formula; system; method; remark; minimum Cd–Te interatomic distance in charge state -1 [Å]; Cd off-site displacement, q = -1 [Å]; minimum Cd–Te interatomic distance in charge state -2 [Å]; Cd off-site displacement, q = -2 [Å]; minimum Cd–Te interatomic distance in charge state -3 [Å]; Cd off-site displacement, q = -3 [Å]
2H-molybdenum ditelluride; cadmium incorporated on the molybdenum sublattice; DD-RSH-CAM; this charge state isn't settled; 2.86; 0.21; 2.86; 0.20; 2.86; 0.17